Relaxed structures from a DFT study of interstitial Ga near the interface of amorphous SiO2 on amorphous InGaZnO4 (model 2)

They can include metastable forms and reference structures, such as a clean host or a free molecule. Learned potentials proposed many of the starting structures, and made any amorphous part.

A periodic cell (Ga21In20O150Si35Zn20, charge +1), relaxed in HSE06:
246
Lattice="11 0 0 0 11 0 0 0 26.7144" pbc="T T T"
In 8.283 5.389 0.006
O 3.93 9.082 0.038
O 6.037 1.377 0.31
Zn 8.05 1.455 0.325
O 7.27 3.554 0.456
Zn 5.352 10.585 0.544
Zn 10.618 3.23 0.575
O 6.829 6.74 0.689
Ga 0.17 8.7 0.731
O 6.821 9.306 0.777
O 10.183 10.239 0.886
Zn 2.946 7.737 1.192
Ga 2.455 10.778 1.254
O 9.922 7.69 1.572
O 9.325 2.207 1.67
Zn 2.248 2.781 1.677
O 4.064 6.324 1.733
O 1.647 9.211 1.837
O 0.722 4.119 2.037
O 8.947 5.19 2.043
O 4.134 10.946 1.952
O 1.512 1.064 2.16
In 8.503 9.141 2.205
Zn 10.83 6.116 2.332
Zn 10.476 0.721 2.382
In 5.843 6.636 2.589
In 7.923 3.366 2.739
O 1.568 6.837 2.86
O 3.446 3.416 2.967
In 2.962 5.368 3.295
O 7.537 7.609 3.435
O 8.919 10.777 3.382
O 6.572 2.019 3.483
Ga 4.572 10.236 3.574
O 6.791 5.054 3.681
Ga 1.684 8.502 3.712
Ga 8.542 5.95 3.793
O 3.561 8.72 3.825
O 6.368 10.127 3.846
Zn 4.731 2.388 3.993
In 0.159 3.56 3.975
O 0.089 1.574 4.254
Ga 7.322 0.626 4.447
Zn 1.87 0.824 4.375
O 9.181 3.965 4.408
O 10.18 6.509 4.371
O 4.519 6.281 4.454
O 3.842 0.611 4.575
O 0.917 9.944 4.612
O 1.595 4.658 5.112
Zn 10.034 10.952 5.124
Zn 6.934 8.636 5.16
Ga 5.767 5.116 5.357
Ga 3.765 7.711 5.535
O 8.625 1.252 5.631
O 4.56 3.655 5.561
O 1.814 7.72 5.564
O 5.092 8.984 6.043
O 8.464 9.48 6.025
O 6.683 6.694 6.141
Ga 2.799 3.619 6.175
In 0.26 6.312 6.163
O 6.198 0.917 6.302
O 2.294 1.834 6.251
In 9.016 3.176 6.408
O 7.054 4.177 6.428
Ga 1.109 9.459 6.484
In 4.356 0.013 6.571
O 0.014 10.944 6.909
O 9.565 5.269 7.096
O 3.998 6.645 7.071
Zn 7.891 0.362 7.319
Zn 6.179 2.648 7.319
Ga 7.766 5.749 7.333
O 2.724 9.831 7.268
Ga 0.868 1.473 7.42
O 10.866 3.001 7.383
O 10.905 8.284 7.451
Zn 5.609 7.684 7.551
Ga 9.084 8.795 7.581
O 2.849 4.098 7.925
O 8.073 2.243 8.144
O 1.072 6.053 8.197
O 8.228 7.361 8.338
Ga 2.977 5.936 8.403
O 4.398 0.595 8.618
Zn 10.949 4.487 8.648
O 8.391 10.083 8.756
Zn 3.328 2.482 8.909
O 5.423 3.035 9.041
O 1.641 1.445 9.088
O 7.188 5.236 9.072
O 5.434 8.723 9.082
In 3.551 9.67 9.199
Ga 0.668 7.787 9.25
O 2.573 7.707 9.556
Ga 8.616 2.667 9.834
O 4.185 5.741 9.836
Ga 8.703 6.163 9.831
Ga 5.664 4.627 9.941
O 0.506 9.547 10.043
Zn 9.828 10.538 10.03
O 9.492 4.362 10.143
O 9.97 1.473 10.181
O 10.313 7.059 10.236
In 7.016 8.936 10.347
In 5.281 1.326 10.444
Ga 0.695 1.96 10.554
O 3.702 2.612 10.873
O 1.049 3.764 10.894
O 7.371 2.13 11.116
O 3.485 10.531 11.075
Ga 3.705 7.044 11.167
O 7.87 7.112 11.187
O 6.1 10.625 11.308
O 8.714 9.714 11.52
Ga 2.743 3.868 11.704
In 1.564 10.083 11.749
O 5.947 4.727 11.761
Zn 10.585 4.638 11.94
O 5.298 7.849 11.896
O 0.933 1.073 12.13
O 3.004 5.639 12.261
In 9.655 7.929 12.253
O 2.697 8.224 12.286
In 7.625 0.377 12.455
Zn 6.946 3.369 12.691
O 10.773 6.289 12.833
In 6.697 6.396 12.787
In 4.369 9.607 12.787
Zn 1.462 7.006 13.188
O 0.298 9.049 13.288
O 6.209 1.812 13.498
O 2.625 3.387 13.474
O 10.363 3.415 13.63
O 8.107 4.696 13.565
O 8.168 7.565 13.832
O 2.445 10.446 13.803
O 8.958 0.633 13.887
In 0.987 2.076 13.924
O 5.601 10.457 14.172
In 3.488 5.057 14.284
O 5.297 6.198 14.416
Si 1.133 9.825 14.479
Si 9.202 4.052 14.598
Si 5.636 0.96 14.761
O 0.176 0.041 15.003
O 2.186 6.473 15.079
Si 9.538 10.922 15.175
O 4.194 1.518 15.251
Si 8.169 8.069 15.368
O 9.033 9.418 15.389
O 8.345 2.984 15.469
O 4.029 8.223 15.573
Si 5.309 7.237 15.695
O 1.428 8.873 15.74
O 1.688 2.425 15.767
O 9.898 4.978 15.754
O 6.599 8.163 15.78
O 6.627 1.097 16.047
Si 2.534 7.748 16.031
Si 3.215 2.398 16.159
O 3.913 3.978 16.165
O 9.206 0.729 16.523
Si 8.006 1.802 16.509
O 8.79 7.138 16.509
O 5.107 6.236 16.949
Si 9.438 5.79 17.078
Si 4.704 4.75 17.417
O 2.585 7.512 17.61
O 3.257 1.962 17.703
O 5.996 3.916 17.8
O 7.969 2.35 18.026
O 8.368 4.977 17.972
O 10.619 6.212 18.101
O 0.817 0.851 18.404
Si 7.442 3.784 18.516
O 3.721 4.833 18.667
Si 2.1 1.806 18.808
Si 2.617 7.947 19.161
O 9.91 9.868 19.183
O 1.489 3.233 19.254
O 3.042 9.483 19.406
Si 10.921 0.105 19.531
Si 10.892 6.6 19.653
O 1.169 7.575 19.748
O 2.928 1.09 20.011
O 3.695 7.088 19.979
O 7.336 3.815 20.121
Si 3.852 5.504 20.139
O 9.702 7.488 20.329
O 10.047 1.171 20.406
O 0.162 5.206 20.457
Si 9.329 9.053 20.496
Si 2.593 10.59 20.506
Si 1.31 4.07 20.622
O 0.999 10.487 20.577
O 5.3 5.311 20.75
O 7.734 9.205 20.801
O 2.691 4.822 21.022
Si 6.52 4.473 21.348
Si 9.584 0.572 21.841
O 1.028 2.958 21.759
O 9.884 9.939 21.791
O 7.979 0.604 22.037
O 5.698 10.274 22.009
O 3.163 10.381 21.984
Si 7.28 10.116 22.087
O 7.442 5.492 22.162
O 5.89 3.333 22.294
Si 4.438 10.739 22.886
O 10.326 1.404 23.027
O 4.577 1.298 23.249
Si 0.667 2.333 23.179
O 8.978 7.309 23.346
O 9.62 4.852 23.431
Si 8.315 5.822 23.467
O 7.655 9.511 23.547
Si 5.158 2.75 23.581
O 1.739 1.4 23.975
O 3.903 3.663 24.136
O 0.626 3.567 24.221
Si 8.829 8.629 24.251
O 4.332 9.942 24.276
O 0.725 6.195 24.37
Si 10.773 4.881 24.534
O 3.071 7.631 24.632
O 10.137 9.475 24.642
O 6.215 2.712 24.809
O 7.534 5.583 24.834
Si 4.196 8.654 25.217
Si 1.931 6.701 25.307
O 5.677 7.983 25.308
Si 1.659 1.447 25.602
In 9.601 0.159 25.678
Si 3.441 3.965 25.651
O 8.268 8.119 25.714
O 2.691 5.359 25.851
O 0.153 1.671 26.134
O 10.214 4.754 26.071
O 2.32 0.134 26.199
O 2.462 2.773 26.259
Si 5.998 2.872 26.407
Si 6.828 8.042 26.431
O 1.338 7.497 26.588
O 4.707 3.814 26.65

A periodic cell (Ga21In20O150Si35Zn20, charge +1), relaxed in HSE06:
246
Lattice="11 0 0 0 11 0 0 0 26.7144" pbc="T T T"
In 8.275 5.299 0.014
O 1.481 7.107 0.043
O 6.285 1.173 0.276
O 7.232 3.543 0.549
Ga 0.361 8.554 0.526
Zn 5.272 10.52 0.519
Zn 10.619 3.151 0.565
O 6.922 6.693 0.702
Zn 8.064 1.074 0.911
O 6.573 9.135 0.937
O 9.206 10.621 0.88
Zn 3.041 7.748 1.216
Ga 2.425 10.79 1.188
O 10.055 7.881 1.621
Zn 2.191 2.764 1.724
O 9.338 2.278 1.758
O 4.151 6.339 1.756
O 1.679 9.201 1.803
O 4.095 0.014 1.933
O 0.712 4.116 2.017
O 1.386 1.042 2.055
O 8.997 5.277 2.071
In 8.481 9.18 2.243
Zn 10.861 6.21 2.32
Zn 10.442 0.819 2.581
In 5.915 6.721 2.604
In 7.923 3.464 2.772
O 1.612 6.844 2.923
O 3.425 3.421 2.971
In 3.026 5.393 3.312
O 6.606 2.045 3.473
O 7.589 7.664 3.488
Ga 4.582 10.298 3.549
O 8.966 10.796 3.526
O 6.828 5.121 3.713
Ga 1.704 8.546 3.7
Ga 8.595 5.999 3.838
O 3.587 8.772 3.824
O 6.381 10.195 3.859
Zn 4.753 2.433 3.987
In 0.18 3.658 3.98
O 0.166 1.67 4.328
O 9.202 4.026 4.442
O 10.228 6.559 4.41
Ga 7.329 0.686 4.526
Zn 1.895 0.854 4.488
O 4.556 6.34 4.473
O 3.864 0.66 4.579
O 0.959 9.993 4.625
O 1.626 4.699 5.149
Zn 6.948 8.704 5.196
Zn 10.032 10.965 5.223
Ga 5.792 5.175 5.384
O 4.577 3.712 5.542
Ga 3.787 7.763 5.544
O 1.841 7.777 5.592
O 8.655 1.322 5.689
O 5.112 9.034 6.064
O 8.463 9.542 6.096
Ga 2.83 3.659 6.2
In 0.298 6.351 6.199
O 6.71 6.745 6.175
O 6.223 0.966 6.316
O 2.36 1.86 6.323
In 9.058 3.235 6.452
O 7.071 4.223 6.453
Ga 1.148 9.48 6.501
In 4.375 0.065 6.589
O 0.062 10.979 6.935
O 9.587 5.308 7.132
O 4.017 6.692 7.087
O 2.752 9.88 7.295
Zn 7.917 0.411 7.374
Zn 6.217 2.696 7.357
O 10.904 3.039 7.436
Ga 7.786 5.793 7.366
Ga 0.903 1.51 7.465
O 10.925 8.326 7.484
Zn 5.624 7.731 7.575
Ga 9.102 8.834 7.636
O 2.886 4.144 7.947
O 8.093 2.291 8.183
O 1.095 6.091 8.229
Ga 3 5.984 8.424
O 8.247 7.397 8.379
O 4.436 0.629 8.643
Zn 10.986 4.523 8.705
O 8.409 10.125 8.807
Zn 3.352 2.525 8.936
O 1.674 1.471 9.129
O 5.435 3.075 9.065
O 7.202 5.271 9.1
O 5.452 8.76 9.111
In 3.572 9.714 9.227
Ga 0.682 7.829 9.287
O 2.588 7.755 9.585
Ga 8.63 2.704 9.878
O 4.197 5.786 9.862
Ga 8.716 6.195 9.867
Ga 5.673 4.668 9.964
O 0.511 9.582 10.088
Zn 9.834 10.574 10.092
O 9.987 1.511 10.212
O 9.505 4.398 10.179
O 10.328 7.091 10.268
In 7.02 8.961 10.395
In 5.294 1.36 10.476
Ga 0.714 1.992 10.584
O 3.72 2.654 10.903
O 1.065 3.802 10.904
O 7.375 2.156 11.145
O 3.493 10.569 11.106
Ga 3.713 7.08 11.2
O 7.879 7.136 11.225
O 6.103 10.655 11.349
O 8.717 9.741 11.568
Ga 2.755 3.908 11.731
O 5.94 4.761 11.786
In 1.575 10.111 11.79
O 5.309 7.884 11.925
Zn 10.6 4.671 11.963
O 0.943 1.102 12.157
O 3.014 5.676 12.295
In 9.657 7.954 12.296
O 2.709 8.26 12.321
In 7.624 0.406 12.499
Zn 6.925 3.394 12.713
In 6.691 6.422 12.824
In 4.38 9.645 12.818
O 10.784 6.318 12.863
Zn 1.466 7.051 13.233
O 0.308 9.066 13.333
O 6.2 1.836 13.527
O 2.61 3.426 13.498
O 10.348 3.433 13.625
O 8.092 4.721 13.57
O 2.445 10.475 13.842
O 8.975 0.688 13.908
In 0.976 2.107 13.947
O 8.157 7.594 13.863
O 5.603 10.485 14.216
In 3.471 5.086 14.331
O 5.282 6.228 14.459
Si 1.135 9.852 14.524
Si 9.189 4.072 14.595
Si 5.628 0.993 14.797
O 0.171 0.067 15.037
O 2.178 6.51 15.124
Si 9.532 10.965 15.202
O 4.182 1.552 15.272
Si 8.163 8.103 15.398
O 8.995 9.471 15.399
O 8.335 3.015 15.481
O 4.022 8.249 15.648
O 9.895 5.008 15.728
Si 5.296 7.255 15.749
O 1.67 2.456 15.787
O 6.598 8.165 15.835
O 1.429 8.91 15.791
O 6.617 1.143 16.083
Si 2.522 7.774 16.096
Si 3.194 2.413 16.191
O 3.887 3.994 16.213
O 9.197 0.772 16.549
Si 7.999 1.848 16.539
O 8.835 7.189 16.521
O 5.073 6.252 16.997
Si 9.453 5.814 17.057
Si 4.686 4.761 17.463
O 3.216 1.934 17.721
O 2.55 7.524 17.673
O 5.995 3.943 17.813
O 8.362 5.028 17.95
O 7.976 2.408 18.052
O 10.67 6.176 18.055
O 0.75 0.837 18.384
Si 7.444 3.845 18.53
O 3.723 4.81 18.728
Si 2.031 1.786 18.802
O 9.892 9.787 19.029
O 1.429 3.226 19.219
Si 2.559 7.921 19.239
Si 10.817 0.066 19.469
O 2.958 9.456 19.512
Si 10.836 6.556 19.624
O 1.106 7.529 19.808
O 2.831 1.076 20.024
O 3.644 7.053 20.044
O 7.335 3.932 20.13
Si 3.793 5.466 20.21
O 9.572 7.416 20.188
O 9.843 1.056 20.314
Si 9.196 8.987 20.293
O 0.063 5.161 20.436
O 7.58 9.184 20.461
Si 1.221 4.036 20.6
O 0.869 10.501 20.575
Si 2.463 10.596 20.555
O 5.201 5.239 20.899
O 2.587 4.794 21.036
Si 6.525 4.5 21.406
O 9.703 9.802 21.631
O 5.437 10.262 21.622
O 0.927 2.909 21.712
Si 9.405 0.429 21.764
Si 7.015 10.015 21.758
O 7.79 0.454 21.917
O 2.968 10.454 22.07
O 7.4 5.577 22.204
O 6.049 3.277 22.342
Si 4.388 10.676 22.781
O 10.188 1.314 22.872
Si 0.505 2.219 23.085
O 4.736 1.177 23.247
O 7.135 9.226 23.168
O 9.62 4.994 23.417
O 8.932 7.435 23.407
Si 8.303 5.936 23.489
Si 5.31 2.627 23.593
O 1.614 1.336 23.905
O 4.017 3.481 24.136
Si 8.408 8.812 24.074
O 4.405 9.795 24.129
O 0.381 3.391 24.18
O 9.37 10.07 24.222
Si 10.732 4.797 24.536
O 0.847 5.971 24.46
O 2.941 7.649 24.625
O 6.363 2.61 24.836
O 7.548 5.663 24.866
Si 4.124 8.616 25.171
Si 2.058 6.514 25.363
O 5.506 7.807 25.425
Si 1.588 1.494 25.528
Si 3.528 3.806 25.632
O 8.022 8.4 25.62
O 3.07 5.32 25.773
In 10.421 10.419 25.883
O 0.06 1.487 26.102
O 10.169 4.649 26.07
O 2.441 0.303 26.152
O 2.251 2.895 26.151
Si 6.126 2.696 26.433
Si 6.719 7.997 26.47
O 4.677 3.377 26.688
O 3.808 9.161 26.671

A periodic cell (Ga41In40O300Si70Zn40, charge +3), relaxed in HSE06:
491
Lattice="11 11 0 -11 11 0 0 0 26.7144" pbc="T T T"
O 1.325 6.997 0.02
O 6.899 12.269 0.023
In 0.009 9.026 0.097
O 3.584 9.041 0.133
O -7.468 9.151 0.135
Zn 8.915 12.104 0.098
O 1.35 17.818 0.132
Zn -2.075 12.035 0.208
O -4.082 12.333 0.199
Zn -0.405 14.354 0.493
O 7.138 14.771 0.489
Zn -0.506 3.432 0.645
O -3.785 14.838 0.581
O -4.303 6.838 0.738
O 6.76 6.812 0.681
O 9.66 10.508 0.821
Zn 5.794 10.99 0.827
O 6.763 9.349 0.851
O -4.135 9.39 0.969
O -1.245 10.512 1.009
Ga 2.543 10.545 1.086
Zn -5.112 11.023 1.08
Ga -8.466 10.611 1.162
Zn 2.798 7.563 1.264
Zn 2.804 18.711 1.255
O -0.939 18.813 1.257
O -1.08 7.799 1.425
Zn 2.12 2.743 1.641
Zn 2.248 13.674 1.561
Ga 0.073 17.253 1.574
O -1.652 2.228 1.712
O 4.062 6.176 1.731
O -1.555 13.356 1.722
Zn 0.075 6.288 1.75
O 1.497 9.193 1.79
O 4.221 11.029 1.801
O 0.768 15.298 1.815
O 3.985 17.359 1.802
O 1.506 20.184 1.816
O 0.771 4.24 1.945
O -6.794 11.044 1.876
O -2.02 5.213 1.957
In 8.561 9.161 2.024
O -1.757 16.458 1.951
O -9.432 11.946 2.122
O 1.61 11.934 2.054
In -2.389 9.182 2.297
Zn -0.437 0.716 2.36
Zn -0.478 11.757 2.43
In -3.166 3.378 2.583
In -5.196 6.713 2.627
In 5.824 6.681 2.563
In -3.055 14.431 2.659
O 1.615 6.833 2.893
O 1.3 17.752 2.944
O 3.219 14.442 2.959
O 3.215 3.252 3.137
In 2.987 5.325 3.344
O 7.564 7.719 3.352
O -4.403 13.062 3.406
O 6.441 13.105 3.44
In 2.912 16.428 3.353
O -3.394 7.635 3.476
Ga 4.578 10.315 3.498
O 9.334 10.461 3.481
O -2.088 10.836 3.537
O -4.245 5.112 3.625
Ga 1.633 8.578 3.605
Ga -6.494 10.287 3.562
O -4.095 16.145 3.597
Ga -2.409 5.95 3.672
O 3.549 8.812 3.717
Ga -2.324 17.067 3.699
Ga 1.557 19.517 3.653
O -7.568 8.812 3.785
O -4.677 10.215 3.776
O 6.394 10.31 3.835
In 0.212 14.685 3.756
In 0.037 4.016 3.912
Zn 4.612 13.532 3.915
Zn -6.188 13.468 4.006
Zn 1.898 11.808 4.126
O 0.241 1.95 4.169
Zn -8.902 12.459 4.181
O 0.196 12.718 4.169
O -1.981 3.928 4.337
O -0.711 6.234 4.341
O -1.703 15.207 4.31
O 4.572 6.382 4.412
Ga -3.666 11.691 4.461
O 3.831 11.694 4.476
O 4.495 17.39 4.45
O 0.908 10.037 4.555
O -7.131 11.701 4.55
Ga 7.004 11.864 4.677
O -1.058 17.999 4.67
Zn -1.271 19.921 4.661
O 0.597 20.74 4.68
O 1.659 4.799 5.136
Zn -4.083 8.714 5.131
Zn 6.816 8.702 5.101
Zn -0.921 11.149 5.128
Zn 10.244 11.525 5.056
O 1.547 15.709 5.104
Ga -5.148 16.226 5.31
Ga 5.767 16.204 5.317
Ga -7.289 7.801 5.533
O 1.789 7.845 5.51
Ga 3.733 7.818 5.465
O -6.393 14.808 5.483
O 4.489 14.791 5.465
O 1.812 18.708 5.537
O 8.55 12.305 5.606
O -2.344 12.444 5.598
O -5.948 9.082 5.97
O 5.034 9.113 5.974
O 8.417 9.346 6.034
O -4.345 6.781 6.132
O -2.639 9.61 6.081
Ga 2.867 3.785 6.181
In 0.287 6.406 6.176
O 6.665 6.78 6.159
O -4.776 12.004 6.248
Ga 2.772 14.687 6.184
In 0.283 17.36 6.219
O -8.595 12.991 6.26
In -2.007 3.312 6.374
O -3.998 4.26 6.427
Ga 1.09 9.535 6.429
O 6.106 12.05 6.355
O 2.436 12.859 6.355
In -1.887 14.319 6.38
O -3.879 15.262 6.368
Ga 1.073 20.573 6.514
In -6.644 11.116 6.552
In 4.171 11.232 6.556
O 0.064 0.15 6.821
O 0.022 11.045 6.868
O 3.941 6.778 7.022
O -1.477 5.363 7.088
O -1.415 16.34 7.112
O 3.985 17.754 7.079
O -8.287 9.904 7.234
O -0.136 3.121 7.327
Ga -3.273 5.847 7.334
O 2.679 9.919 7.266
Zn -3.061 11.455 7.292
Zn -4.727 13.737 7.304
Ga -3.223 16.831 7.336
Ga 0.941 1.645 7.387
O -0.13 8.368 7.41
Zn 7.952 11.511 7.385
Ga 0.912 12.533 7.428
Zn 6.178 13.778 7.398
O -0.04 14.096 7.371
Zn -5.405 7.796 7.514
Zn 5.556 7.801 7.506
O -0.101 19.408 7.493
Ga -1.955 8.878 7.593
Ga -1.948 19.83 7.662
O 2.899 4.232 7.933
O 2.852 15.196 7.924
O -2.869 13.333 8.115
O 8.078 13.366 8.129
O 1.053 6.135 8.185
O 1.068 17.133 8.24
Ga 2.98 6.07 8.402
O -2.812 7.446 8.351
Ga 2.98 17.038 8.411
O -2.787 18.402 8.395
Zn -0.086 4.578 8.638
O -6.596 11.654 8.595
O 4.381 11.668 8.627
O 8.421 10.205 8.707
Zn 0.041 15.509 8.742
O -2.607 10.174 8.772
Zn -7.637 13.594 8.893
Zn 3.309 13.573 8.924
O -5.563 14.096 8.994
O -3.828 5.295 9.068
O -5.566 8.815 9.053
O 5.426 8.795 9.068
O 1.643 12.495 9.107
O -9.333 12.567 9.062
O 5.393 14.108 9.086
O -3.788 16.247 9.059
Ga 0.645 7.865 9.236
In -7.454 9.743 9.183
In 3.54 9.741 9.184
Ga 0.66 18.87 9.288
O 2.556 7.771 9.538
O 2.566 18.798 9.567
O 4.235 5.859 9.804
Ga -2.316 6.226 9.831
Ga -2.388 13.729 9.831
O 4.173 16.82 9.846
Ga -2.395 2.737 9.852
Ga -5.333 15.681 9.926
Ga -2.293 17.189 9.855
O 0.498 9.613 10.034
Ga 5.651 15.71 9.961
O -1.037 1.536 10.144
O -1.518 4.426 10.138
Zn -1.186 10.598 10.055
Zn 9.784 10.592 10.074
O 0.482 20.63 10.063
O -0.71 7.13 10.213
O -1.036 12.534 10.189
O -1.499 15.411 10.163
In -3.998 8.982 10.347
O -0.701 18.133 10.255
In -5.713 12.377 10.421
Ga 0.687 2.02 10.527
In 6.889 8.892 10.48
In 5.227 12.371 10.476
Ga 0.689 13.005 10.566
O 1.044 3.82 10.881
O -7.256 13.707 10.852
O 3.658 13.665 10.891
O 1.031 14.83 10.852
O -7.53 10.599 11.062
O 3.465 10.582 11.072
O -3.646 13.174 11.094
O 7.357 13.171 11.113
Ga 3.721 7.09 11.171
O -3.149 7.156 11.194
O -3.137 18.099 11.228
Ga 3.693 18.108 11.185
O -4.914 10.674 11.306
O 6.051 10.674 11.338
O 8.646 9.728 11.508
O -2.299 9.754 11.528
Ga 2.735 3.913 11.697
Ga 2.713 14.939 11.709
In -9.443 10.139 11.762
In 1.55 10.125 11.751
O -5.066 15.768 11.751
O 5.928 15.778 11.774
Zn -0.418 4.68 11.94
O -5.706 7.906 11.886
O 5.325 7.911 11.897
Zn -0.43 15.681 11.962
O 0.911 1.127 12.1
O 0.922 12.115 12.135
O 3.018 5.682 12.249
In -1.366 7.969 12.263
O 2.713 8.266 12.274
O 2.991 16.7 12.27
In -1.366 18.968 12.278
O 2.692 19.288 12.299
In -3.387 11.42 12.458
In 7.584 11.417 12.47
Zn -4.089 14.396 12.681
Zn 6.923 14.412 12.7
O -0.226 6.339 12.809
In -4.324 6.443 12.803
In -6.633 9.671 12.768
In 4.342 9.669 12.805
O -0.232 17.334 12.842
In -4.3 17.395 12.838
Zn 1.459 7.058 13.181
Zn 1.447 18.073 13.215
O 0.307 9.072 13.287
O 0.29 20.082 13.304
O 2.599 3.427 13.458
O -4.804 12.833 13.493
O 6.171 12.852 13.492
O 2.555 14.455 13.471
O -0.659 3.463 13.611
O -2.913 4.741 13.557
O -0.676 14.462 13.624
O -2.935 15.725 13.577
O -2.844 7.589 13.838
O -8.582 10.513 13.798
O 2.443 10.469 13.805
In 0.953 2.113 13.901
O 8.952 11.635 13.869
O -2.018 11.698 13.855
In 0.937 13.12 13.926
O -2.845 18.592 13.861
O -5.412 10.482 14.175
O 5.59 10.497 14.186
In 3.459 5.086 14.291
In 3.452 16.096 14.305
O -5.731 6.231 14.425
O 5.265 6.234 14.429
Si 1.131 9.851 14.488
Si 1.123 20.871 14.493
Si -1.821 4.089 14.589
Si -1.835 15.082 14.609
Si -5.385 11.988 14.76
Si 5.601 12.006 14.765
O -10.849 11.075 15.011
O 0.169 11.068 14.992
O 2.161 6.512 15.061
Si -1.471 10.967 15.149
O 2.169 17.529 15.09
Si 9.515 10.944 15.179
O -6.83 12.553 15.229
O 4.146 12.552 15.229
O -2.01 9.475 15.337
O -2.68 2.995 15.419
Si -2.828 8.1 15.373
O 9.012 9.441 15.409
Si -2.846 19.09 15.402
O -2.691 14.002 15.459
O -6.966 8.248 15.63
O 4.008 8.24 15.627
O 1.648 2.458 15.736
Si -5.7 7.242 15.727
Si 5.285 7.249 15.731
O -1.137 4.997 15.762
O -4.39 8.14 15.819
O 6.581 8.168 15.811
O 1.419 8.906 15.754
O 1.636 13.454 15.762
O -1.142 15.998 15.77
O 1.443 19.932 15.755
O -4.394 12.114 16.043
O 6.586 12.158 16.05
Si 2.504 7.761 16.053
Si -7.828 13.416 16.138
Si 2.528 18.788 16.064
O 3.87 3.995 16.162
Si 3.162 13.411 16.157
O 3.862 14.988 16.169
O -2.12 7.22 16.501
O -1.805 11.759 16.503
O 9.165 11.757 16.515
Si -3.015 12.819 16.504
Si 7.981 12.845 16.493
O -2.215 18.165 16.541
O -5.917 6.22 16.962
O 5.073 6.231 16.969
Si -1.599 5.82 17.083
Si -1.594 16.8 17.106
Si 4.671 4.738 17.425
Si 4.643 15.746 17.436
O 2.521 7.467 17.621
O 2.551 18.522 17.637
O 3.189 12.934 17.685
O -7.814 12.952 17.669
O -5.032 14.898 17.772
O 5.909 14.887 17.849
O -2.776 5.063 17.888
O -3.042 13.358 18.019
O 7.97 13.421 17.995
O -2.685 15.992 17.98
O -0.414 17.187 18.139
O -0.45 6.145 18.169
O 0.772 0.778 18.405
O 0.77 11.761 18.422
Si -3.608 3.829 18.496
Si -3.595 14.78 18.51
O 3.7 4.776 18.684
O 3.628 15.838 18.658
Si 2.044 12.74 18.801
Si -8.963 12.77 18.78
Si 2.577 7.872 19.185
Si 2.585 18.922 19.201
O -1.095 20.766 19.241
O 1.406 3.176 19.26
O -1.116 9.754 19.259
O 1.428 14.153 19.28
O 2.975 9.415 19.42
O -8 9.458 19.448
Si -0.13 11.029 19.566
Si 10.879 11.048 19.556
Si -0.145 6.516 19.721
Si -0.125 17.544 19.697
O 1.147 7.471 19.791
O 1.144 18.529 19.786
O 3.672 7.014 19.986
O 2.914 12.033 19.975
O -8.086 12.085 19.959
O 3.653 18.049 20.019
O -3.638 3.858 20.102
O -3.717 14.778 20.109
Si 3.802 5.427 20.169
Si 3.791 16.459 20.151
O -1.07 1.121 20.337
O -1.071 12.11 20.347
O -1.293 7.409 20.447
O -1.293 18.415 20.42
O 0.099 5.112 20.512
Si -8.421 10.611 20.509
Si 2.567 10.551 20.505
O 0.136 16.138 20.478
Si -1.69 8.969 20.6
O -10.017 10.524 20.634
O 0.971 10.485 20.636
Si 1.269 14.989 20.65
Si -1.683 19.978 20.572
Si 1.25 3.978 20.654
O 5.249 16.238 20.725
O -5.777 16.202 20.831
O 7.728 9.03 20.937
O 2.628 4.745 21.031
O -3.278 9.013 20.973
O 2.653 15.745 21.038
Si 6.489 15.436 21.329
Si -4.518 15.385 21.369
O 0.991 2.858 21.793
O -1.171 9.965 21.835
O 9.835 9.964 21.814
Si -1.611 11.569 21.78
Si 9.4 11.571 21.77
O 0.978 13.891 21.802
O 3.225 10.37 21.942
O -7.762 10.486 21.949
O -3.227 11.498 21.912
O 7.781 11.509 21.891
O -3.647 5.463 22.19
Si -3.724 9.964 22.235
Si 7.282 9.973 22.204
O 5.871 14.226 22.202
O -3.584 16.412 22.158
O -5.313 9.81 22.338
O 5.698 9.791 22.322
O -5.08 14.197 22.307
O -0.961 1.49 22.931
O -0.988 12.522 22.924
Si 4.431 10.528 22.97
Si -6.569 10.554 22.999
Si 0.451 2.248 23.169
Si 0.437 13.25 23.161
O 4.887 12.037 23.294
O -2.187 18.368 23.324
O -1.425 4.93 23.422
O -2.165 7.35 23.391
O -6.085 12.029 23.432
O -1.332 15.991 23.385
Si -2.721 16.841 23.434
Si -2.77 5.845 23.478
Si 5.3 13.562 23.527
Si -5.661 13.559 23.643
O -3.121 9.681 23.729
O 7.895 9.703 23.7
O -9.63 12.205 24.034
O 1.344 12.169 23.984
O 3.925 14.255 24.111
O 0.443 3.447 24.242
O -7.023 14.288 24.202
O -7.133 9.812 24.312
O 0.456 14.437 24.258
Si -2.094 19.612 24.345
O 0.885 5.968 24.372
Si -2.106 8.607 24.403
O 3.934 9.869 24.355
O 0.983 16.962 24.399
Si -0.275 4.846 24.519
Si -0.207 15.869 24.496
O 6.426 13.752 24.689
O -3.566 5.593 24.834
O 3.126 7.342 24.841
O -4.539 13.745 24.815
O -3.488 16.567 24.802
O -0.632 20.056 24.793
O -0.672 9.104 24.884
O 3.184 18.312 25.01
Si 3.997 8.613 25.348
Si 2.037 6.307 25.446
O 5.564 8.184 25.402
Si -6.983 8.657 25.398
O -5.407 8.328 25.513
Si 2.11 17.226 25.519
Si 1.172 1.286 25.646
Si 1.149 12.18 25.598
Si 3.453 14.374 25.636
Si 3.476 3.475 25.714
O -2.813 8.108 25.814
O -2.808 19.128 25.76
O 2.805 4.923 25.913
O 2.856 15.835 25.93
O -0.798 15.893 26.04
O -0.866 4.857 26.052
O -0.286 12.706 26.135
O -0.256 1.801 26.189
O 1.537 10.749 26.227
O 2.293 13.313 26.197
O 2.335 2.376 26.263
O -9.483 10.831 26.286
Si 6.302 13.735 26.299
Si -4.673 13.79 26.426
Si 6.745 8.141 26.462
Si -4.223 8.201 26.573
O 4.698 13.948 26.612
In -2.792 5.565 26.704
O -6.267 14.105 26.711
In -2.728 16.567 26.673
In 0.052 20.177 26.704
